{"formula": "amorphous phase of In-Ga-Zn-O with 4:1:1 cation stoichiometry", "case": "O atom (bonded to 2 In and 1 Ga; 3.02 Å from the defect) at an O vacancy holding two H (charge +2; as one H on metal and a hydroxyl; the missing O was bonded to 3 In and 1 Zn; nearest metals In at 2.1 Å, In at 2.3 Å, Zn at 2.3 Å, In at 2.6 Å and Ga at 3.3 Å)", "xc": "HSE06 on r2SCAN geometries", "remark": "such values missed their lab check; a learned potential made the glass", "¹⁷O NMR quadrupolar coupling parameter C_Q [MHz]": 4.93}
{"formula": "Ge(100)-(2×1):H with H–Ge–Ge–H dimers", "case": "Ga atom (in C2H6Ga; bonded to 2 C, and to Ge of the surface) of reacted GaMe3 (split into C2H6Ga (on Ge) and CH3 (on Ge)), 0.78 nm⁻² coverage", "xc": "HSE06 ΔSCF on r2SCAN+rVV10 geometries", "remark": "not checked against measurements; other products may be lower", "chemical shift of the Ga 2p3/2 binding energy referenced to Ga bonded to 3 C in trimethylgallium (TMG) vapor [eV]": -1.23}